Calculated properties

Formula, System, Method, Electron affinity [eV]
BiKCl₄, sheet, HSEsol, 4.5